r²SCAN+rVV10 run on clean Si(001)-2×1, reaction AsH3(g) → AsH2* + H* (dissociative adsorption; AsH2 goes to the Si atom and H to the C atom) at the two atoms of one dimer (bare Si and bare C), 2.36 nm² cell finished: product-state bond length of the newly formed As–Si bond = 2.38 angstrom, product-state bond length of the newly formed H–C bond = 1.10 angstrom
r²SCAN+rVV10 run on Si(110) at 1 ML H coverage (one H on every top-layer Si), reaction AsH3 → AsH2* + H* (opening one of the surface's Si-Si bonds), 1.25 nm² supercell finished: bond distance of the new As-Si bond in the final state = 2.38 angstrom, bond distance of the new H-Si bond in the final state = 1.50 angstrom
r²SCAN+rVV10 run on clean Si(001)-(2×1) surface with one P substituted just below the reaction site, reaction AsH3(g) → AsH2* + H* (dissociative adsorption) at the two atoms of one dimer (bare Si and bare Si), 2.36 nm² surface cell finished: product-state bond length of the newly formed As–Si bond = 2.38 angstrom, product-state bond length of the newly formed H–Si bond = 1.49 angstrom